Within hybrid DFT (HSE06), Zr on the Ga site complexed with N on the O site (Zr_{Ga}–N_{O}) in beta-gallium oxide (C2/m) (lowest-energy configuration for each charge state) (remark: the pair may not be bound; not checked against measurements) is found to have a relaxation volume of the defect with charge +2, electron chemical potential at the VBM of 11.0 Å^3, a relaxation volume of the defect with charge +2, electron chemical potential at the CBM of 25.8 Å^3, a change in formation energy per unit tensile biaxial strain in the (001) plane for charge state +2 with the Fermi level at the valence band maximum of -346 meV/% and a rate of change of formation energy with axial tensile strain, stress applied along [100] only, charge +2, electron chemical potential at the valence band maximum of -130 meV/%.

F on O's site next to Nb on Hf's site in monoclinic HfO2 (P21/c) (in its lowest form at each charge) was studied in DFT (r2SCAN) (remark: not checked against measurements), where its relaxation volume of the defect with charge +1, electron chemical potential at the VBM equals -1.4 Å^3 and its relaxation volume of the defect with charge +1, electron chemical potential at the CBM equals -0.5 Å^3.

Within hybrid DFT (HSE06), F at an interstitial site complexed with In on the Ga site (F_{i}–In_{Ga}) in wurtzite gallium nitride (lowest-energy configuration for each charge state) (remark: not checked against measurements) is found to have a relaxation volume of the defect with charge -1, electron chemical potential at the VBM of 14.9 Å^3, a relaxation volume of the defect with charge -1, electron chemical potential at the CBM of 8.8 Å^3, a change in formation energy per unit tensile biaxial strain in the (001) plane for charge state -1 with the Fermi level at the valence band maximum of -272 meV/%, a minimum ∂E_form/∂ε over orientations, uniaxial tension along [100] with lateral relaxation, charge state -1, Fermi level at Ev of -99 meV/% and a max ∂E_form/∂ε for [100] uniaxial stress, tension positive, maximum taken over orientations, charge state q = -1, εF = VBM of -89 meV/%.

N on the O site complexed with Mg on the Zr site (N_{O}–Mg_{Zr}) in baddeleyite (zirconia) (lowest-energy configuration for each charge state) was studied in DD-r2SCAN (remark: not checked against measurements), where its relaxation volume of the defect with charge +2, electron chemical potential at the VBM equals 3.7 Å^3 and its relaxation volume of the defect with charge +2, electron chemical potential at the CBM equals 4.4 Å^3.

Within DFT (PBEsol), C on N's site next to a vacancy of N in θ-TaN (P-6m2) (in the lowest form on its migration path) (remark: a rival form or path lies close; a doubtful electronic state; not checked against measurements) is found to have a V_rel of 0.8 Å^3.

Within DD-r2SCAN, Rh on the Zn site (Rh_{Zn}) in wurtzite zinc oxide (lowest-energy configuration for each charge state) (remark: not checked against measurements) is found to have a relaxation volume of the defect with charge +2, electron chemical potential at the VBM of 9.9 Å^3, a relaxation volume of the defect with charge +2, electron chemical potential at the CBM of 14.8 Å^3, a change in formation energy per unit tensile biaxial strain in the (001) plane for charge state +2 with the Fermi level at the valence band maximum of -188 meV/%, a minimum ∂E_form/∂ε over orientations, uniaxial tension along [100] with lateral relaxation, charge state +2, Fermi level at Ev of -91 meV/% and a max ∂E_form/∂ε for [100] uniaxial stress, tension positive, maximum taken over orientations, charge state q = +2, εF = VBM of -31 meV/%.

Sc on the Al site (Sc_{Al}) in rhombohedral lanthanum aluminate (lowest-energy configuration for each charge state) was studied in DFT (r2SCAN) (remark: rough, as the host's stress is far from linear; not checked against measurements), where its defect relaxation volume for q = 0 equals 12.6 Å^3, its slope of the defect formation energy versus biaxial strain in the (001) plane (tensile positive) for charge state 0 equals -264 meV/% and its slope of defect formation energy vs. axial tensile strain, uniaxial stress in the [100] direction, q = 0 equals -59 meV/%.

A Zr vacancy complexed with Pt on the Zr site (V_{Zr}–Pt_{Zr}) in rock-salt zirconium nitride (lowest-energy state along the hop path) was studied in DFT (PBEsol) (remark: not checked against measurements), where its V_rel equals 2.4 Å^3.

Within DFT (r2SCAN), P at an interstitial site (P_{i}) in Mo-Al compound Mo3Al (Pm-3n) (most favorable site, P coordination: 3 Mo + 2 Al, host Mo off-lattice) (remark: rough, from a coarse k-mesh) is found to have a V_rel of 19.5 Å^3.

Within hybrid DFT (HSE06), a vacancy of O next to a vacancy of Si in Si2N2O (Cmc21) (in its lowest form at each charge) (remark: not checked against measurements) is found to have a relaxation volume of the defect with charge -1, electron chemical potential at the VBM of 6.6 Å^3 and a relaxation volume of the defect with charge -1, electron chemical potential at the CBM of -2.7 Å^3.

Within DFT (r2SCAN), P at an interstitial site (P_{i}) in titanium aluminum carbide Ti2AlC (P63/mmc) (lowest-energy site, P coordinated by 3 Al and 6 Ti) (remark: rough, from a coarse k-mesh) is found to have a V_rel of 2.4 Å^3.

Mo on the Ga site (Mo_{Ga}) in zinc-blende gallium arsenide (lowest-energy configuration for each charge state) was studied in DD-r2SCAN (remark: the spin is unsure), where its defect relaxation volume for q = 0 equals 3.1 Å^3, its min. slope of formation energy vs. (001) biaxial tensile strain across orientational variants of the defect, charge 0 equals -24 meV/%, its largest (most positive or least negative) strain derivative of the formation energy among defect orientations, (001) biaxial tension, q = 0 equals -1 meV/%, its minimum ∂E_form/∂ε over orientations, uniaxial tension along [110] with lateral relaxation, charge state 0 equals -12 meV/% and its rate of change of the formation energy with uniaxial-stress tensile strain along [110], q = 0, highest value over orientations equals -1 meV/%.